Calculated properties

crystal & symmetry & system & method & remark & result \\
\hline
α-alumina & R-3c & C_Al–C_O, q = -3, point group C1 & HSE06 at r²SCAN's lattice & - & C–C bond length at the defect 1.244 Å \\
uncovered (110) face of molybdenum & - & C atom (bonded to 3 C, and to Mo of the surface) of intact adsorbed benzaldehyde, adsorbate coverage of 0.89 per nm² & r²SCAN+rVV10 & - & C–C bond length 1.45 Å; carbon–molybdenum bond distance to the surface 2.17 Å; Δz above the uppermost heavy atom of the adsorbate-free surface 2.2 Å \\
monoclinic hafnium oxide & P2_1/c & C_O–C_O, q = +1, 3-coordinate O site, point group C1 & RPBE at r²SCAN's lattice & - & C–C bond length at the defect 1.309 Å \\
4H-silicon carbide & P6_3mc & C_Si–C_Si, 4H structure, charge state +2, defect point group C1 & DFT (r2SCAN) & the structure may be metastable in r2SCAN; the structure changed as it relaxed; further local modes may be missing & shortest C–C bond length at the defect 1.495 Å; mean distance from C to 3 C neighbours (for the defect's C with the longer distance to its nearest C) 1.530 Å; net integrated spin magnetization 0 Bohr magnetons \\